Computed values

We ran SCAN on Bi2O6PbSr (space group R3) (using the SrBi2TiO6 cell parameters) and found that its calculated minimum direct band gap is 2.241 eV.
We ran GFN1-xTB (tight binding) on CN4Si2 (space group Aea2) (-1.5% (010) biaxial strain) (remark: doubtful) and found that its mh* (harmonic average over directions) is 2.953 m0.